DFT results

Zr2FeSi2 in No. 12 was studied in vdW-DF3-opt1, where its near-Fermi-level density of states (DOS, window half-width ≈ 0.2 eV) equals 0.556 states/eV per atom.
Within v2-sregTM, FeRhCo2 in No. 123 is found to have a near-Fermi-level density of states (DOS, window half-width ≈ 0.2 eV) of 0.907 states/eV per atom, a mean magnitude of the group velocity on the Fermi surface of 3.597 10⁵ m/s, a spin polarization P close to the Fermi level of -43.47 % and a largest local spin magnetic moment μ_spin of 2.859 μ_B.
SnTaMoS6 in No. 156 was studied in r2SCAN, where its near-Fermi-level density of states (DOS, window half-width ≈ 0.2 eV) equals 0.333 states/eV per atom.
TiIr in No. 123 (uniaxially strained by -0.8% along [110]) was studied in PBEsol, where its near-Fermi-level density of states (DOS, window half-width ≈ 0.2 eV) equals 0.977 states/eV per atom, its mean magnitude of the group velocity on the Fermi surface equals 4.327 10⁵ m/s, its ΔE vs. the undeformed cell equals 0.636 meV atom⁻¹ and its uniaxial stress (tension positive) equals -1.614 GPa.
Within PBEsol+SOC, Ru2Al3 in No. 139 (-0.5% isotropic strain within the (001) plane) is found to have a near-Fermi-level density of states (DOS, window half-width ≈ 0.2 eV) of 0.280 states/eV per atom.
Within r2SCAN, MgHf5 in No. 189 is found to have a near-Fermi-level density of states (DOS, window half-width ≈ 0.2 eV) of 0.775 states/eV per atom.
Ba2SrIrSe6 in Fm-3m was studied in PBEsol, where its near-Fermi-level density of states (DOS, window half-width ≈ 0.2 eV) equals 1.312 states/eV per atom.
Ta3Co4Al in No. 123 was studied in LDA (VWN), where its near-Fermi-level density of states (DOS, window half-width ≈ 0.2 eV) equals 0.681 states/eV per atom.
Within r2SCAN+rVV10, FeCu3 in No. 139 (using the FeIr3 cell parameters) is found to have a near-Fermi-level density of states (DOS, window half-width ≈ 0.2 eV) of 0.490 states/eV per atom, a mean magnitude of the group velocity on the Fermi surface of 5.289 10⁵ m/s, a spin polarization P close to the Fermi level of -40.27 % and a largest local spin magnetic moment μ_spin of 3.347 μ_B.
Within r2SCAN, Y2Pt5P2 in P4/mmm (on the lattice of Y2Rh5P2) is found to have a near-Fermi-level density of states (DOS, window half-width ≈ 0.2 eV) of 0.286 states/eV per atom.
Within vdW-DF2, La2Ta2C3 in No. 12 is found to have a near-Fermi-level density of states (DOS, window half-width ≈ 0.2 eV) of 0.654 states/eV per atom.
Nb8Fe in No. 69 (external pressure of 2 GPa) was studied in MS0, where its near-Fermi-level density of states (DOS, window half-width ≈ 0.2 eV) equals 0.957 states/eV per atom.
Sc5Sb4Se in I4/m (-0.75% uniaxial strain along [100]) was studied in LDA, where its near-Fermi-level density of states (DOS, window half-width ≈ 0.2 eV) equals 0.291 states/eV per atom.
Ta4Ni in No. 87 (using the Ta4Rh cell parameters) was studied in PBEsol, where its near-Fermi-level density of states (DOS, window half-width ≈ 0.2 eV) equals 1.080 states/eV per atom.
TiAu4 in I4/m was studied in HSE12, where its near-Fermi-level density of states (DOS, window half-width ≈ 0.2 eV) equals 0.254 states/eV per atom.
Within rSCAN, RhSbS in No. 31 (uniaxially strained by -1.5% along [100]) is found to have a near-Fermi-level density of states (DOS, window half-width ≈ 0.2 eV) of 0.029 states/eV per atom.